Simulation summary

At the MACE-MPA-0 (machine-learned potential) level, orthorhombic ordered NiGe₁.₅Si₀.₅ [Aem2] (pressure: 1.5 GPa) shows a volume of 15 Å³ per atom.